{"formula": "the reaction Ru(EtCp)(dmpd)* → Ru(dmpd)* + (EtCp)* on Ru(10-15) precovered with 5.9 CO per nm²", "case": "1.69 nm² cell, dmpd: 2,4-dimethylpentadienyl", "xc": "harmonic transition-state theory on RPBE//rev-vdW-DF2", "remark": "any barrier to entering the layer is left out; no saddle was found on the path; may be too fast, as any rise to the separated fragments isn't counted", "log10 of the reaction probability per collision from the gas (300 °C, if the layer doesn't block it)": -13.3}